The (100) surface of CoGe [Pnma] (13.4 Å film) was studied in BEEF-vdW (remark: doubtful), where its work function equals 4.90 eV.